Computed values

We ran r2SCAN+rVV10 on C17H23 [P-3] and found that its density is 1.12 g/cm³, its energy above competing phases is 26 meV/atom and its cohesive energy is 4.78 eV/atom.
When Sc16Ge11I [P-4] is calculated with r²SCAN, the density is 4.77 g/cm³, the energy above competing phases is 77 meV/atom, the cohesive energy is 4.75 eV/atom and the states at Fermi level is 0.60 per eV per atom.
When Ir3YbB [Pm-3m] is calculated with r²SCAN, the density is 17.30 g/cm³, the energy above competing phases is 78 meV/atom, the cohesive energy is 6.48 eV/atom and the states at Fermi level is 1.40 per eV per atom.
We ran r2SCAN+rVV10 on CdTe [P4/nmm] and found that its density is 6.41 g/cm³, its energy above competing phases is 112 meV/atom and its cohesive energy is 2.32 eV/atom. Experimentally, CdTe (F-43m) has a density of 5.8 g/cm³ (approximate, rounded value) and a cohesive energy of 96 kcal/mol (four-coordinate structure).
When W6TaRbS14 [P-6] is calculated with r2SCAN+rVV10, the density is 5.72 g/cm³, the energy above competing phases is -3 meV/atom and the cohesive energy is 5.68 eV/atom.
When RuLa32Te23 [I-4] is calculated with r2SCAN+rVV10, the density is 7.05 g/cm³, the energy above competing phases is 38 meV/atom, the cohesive energy is 5.06 eV/atom and the states at Fermi level is 0.49 per eV per atom.
We ran r²SCAN on AgPH2 [P3121] and found that its density is 3.54 g/cm³, its energy above competing phases is 69 meV/atom and its cohesive energy is 2.69 eV/atom.
We ran r²SCAN on Ru4LaCsAs4 [P4mm] and found that its density is 7.36 g/cm³, its energy above competing phases is 238 meV/atom, its cohesive energy is 4.58 eV/atom and its states at Fermi level is 0.57 per eV per atom.